Computed values

Calculations on the reaction Ge2H6(g) → GeH3* + GeH3* (dissociative adsorption) at the two atoms of the upper terrace's last dimer (bare Si and bare Si) on Si(001)-(2×1) with SB steps having rebonded edges and H passivation away from the reaction site (surface supercell of 4.73 nm²) with r2SCAN+rVV10 yield a change in activation energy on including ZPE, with the adsorbed state as the initial state of -0.06 eV, a zero-point correction to ETS, with the separated reactants as the zero of energy of -0.05 eV and a ZPE shift of the initial-state adsorption energy (before reaction) of 0.01 eV.
Calculations on the reaction SiCl3CH3(g) → SiCl2CH3* + Cl* (dissociative adsorption; SiCl2CH3 goes to the C atom and Cl to the Si atom) at an atom of a step's edge and the lower terrace's nearest (bare Si and bare C) on H-covered 4H-SiC(000-1) with bilayer steps, apart from the reacting sites (surface supercell of 2.62 nm²) with r2SCAN+rVV10 yield a change in activation energy on including ZPE, with the adsorbed state as the initial state of 0.02 eV, a zero-point correction to ETS, with the separated reactants as the zero of energy of 0.04 eV, a ZPE shift of the initial-state adsorption energy (before reaction) of 0.02 eV and a ZPE correction to the reaction energy, separated reactants → product of 0.07 eV.
With r2SCAN+rVV10, we obtain for the reaction BH* → B* + H* (decomposition of an adsorbed fragment; the group's H moves to a surface Ge atom that is two bonds from its site) bridging the two atoms of one dimer (Ge and Ge) on otherwise unpassivated Si(001)-(2×1) with Ge in the topmost layer (surface supercell of 2.36 nm²) a zero-point energy correction to the activation energy of -0.11 eV.
Calculations on the reaction O-Hf(C5H5)(NMe2)2* + iPrOH → O-Hf(C5H5)(NMe2)(OiPr)* + HNMe2 (co-reactant's ligand exchange; following O-H* + HfCp(NMe2)3 → O-Hf(C5H5)(NMe2)2* + HNMe2; the grafted Hf is bonded to one O of the surface) on α-cristobalite SiO2(101) surface with a single-silanol density of 4.9 nm⁻² (surface supercell of 1.63 nm²) with r2SCAN+rVV10 yield a change in activation energy on including ZPE, with the adsorbed state as the initial state of -0.11 eV, a zero-point correction to ETS, with the separated reactants as the zero of energy of -0.08 eV and a ZPE shift of the initial-state adsorption energy (before reaction) of 0.03 eV.
With r2SCAN+rVV10, we obtain for the reaction N-H* + Hf(NMe2)4 → N-Hf(NMe2)3* + HNMe2 (first ligand exchange) on NH2/H-terminated AlN(10-10), with one NH2 per surface Al and one H per surface N (surface supercell of 0.93 nm²) (remark: crowded by its periodic images) a change in activation energy on including ZPE, with the adsorbed state as the initial state of -0.13 eV and a zero-point correction to ETS, with the separated reactants as the zero of energy of -0.10 eV.
Calculations on the etch step (*Ge)SiHF2 + H2O(g) → *GeH + SiHF2(OH)(g) (H2O breaking the last Si-Ge back bond) on hydrogen-terminated germanium (111) with one Ge-H bond per top-layer atom (in-plane cell area of 1.25 nm²) with r2SCAN+rVV10 yield a ΔE_ZPE, adsorbed reactant to TS of -0.04 eV, a ZPE correction to ETS (referenced to the separated reactants) of 0.05 eV, a zero-point energy term in the adsorption energy of the pre-reaction complex of 0.08 eV and a ΔE_ZPE (separated reactants → separated products) of -0.02 eV.
With r2SCAN+rVV10, we obtain for the etch step (*N)SiF3 + NH3(g) → *NH + SiF3(NH2)(g) (NH3 breaking the last Si-N back bond; once the site has reacted with 2 HF) on NH2/NH-terminated β-Si3N4(0001) (6.0 and 6.0 nm⁻², respectively) (cell area 1.50 nm²) (remark: the saddle covers only a later part of the step) a ZPE(TS) − ZPE(adsorbed state) of 0.04 eV and a ZPE(TS) − ZPE(separated reactants) of 0.13 eV.
With r2SCAN+rVV10, we obtain for the reaction O-H* + O-WF5* → (O)2WF4* + HF (later ligand exchange; following O-H* + WF6 → O-WF5* + HF; the grafted W is bonded to one O and one OH of the surface) on amorphous InGaZnO4 with 6.9 OH per nm² (1.16 nm² cell) (remark: one patch of a glass that a learned potential made) a zero-point energy correction to the activation energy of -0.11 eV and a change in the reaction energy on including ZPE, with the products fully separated of -0.13 eV.
With r2SCAN+rVV10, we obtain for the reaction O-H* + ZrCp(NMe2)3 → O-Zr(C5H5)(NMe2)2* + HNMe2 (first ligand exchange) on hydroxylated m-ZrO2(001) (7.5 bridging OH nm⁻²) (surface supercell of 1.07 nm²) a change in activation energy on including ZPE, with the adsorbed state as the initial state of -0.08 eV, a zero-point correction to ETS, with the separated reactants as the zero of energy of -0.04 eV, a ZPE shift of the initial-state adsorption energy (before reaction) of 0.05 eV and a ZPE(separated products) − ZPE(separated reactants) of 0.02 eV.
Calculations on the reaction SiH4(g) → SiH3* + H* (dissociative adsorption; SiH3 goes to the Ge atom and H to the Ga atom) at the two atoms of one dimer (bare Ge and bare Ga) on clean Ge(001)-2×1 (2.56 nm² cell) with r2SCAN+rVV10 yield a change in activation energy on including ZPE, with the adsorbed state as the initial state of -0.04 eV, a zero-point correction to ETS, with the separated reactants as the zero of energy of -0.01 eV, a ZPE shift of the initial-state adsorption energy (before reaction) of 0.03 eV and a ZPE correction to the reaction energy, separated reactants → product of 0.01 eV.